DFT results

ReFe2In (space group Fm-3m), on the lattice of MnFe2In by r²SCAN (remark: doubtful) -> mean density of states in a window of roughly ±0.2 eV centred on E_F 1.424 states/eV per atom, ⟨v_F⟩ 1.547 10⁵ m/s, spin polarization around the Fermi energy -33.23 %, highest spin magnetic moment among all atomic sites 2.804 μ_B
BaAu2BP (space group #107) by SevenNet-l3i5 (machine-learned potential) (remark: doubtful: it relaxed to a cell whose proportions differ from the given one's by over 8%) -> V/N 22 Å^3/atom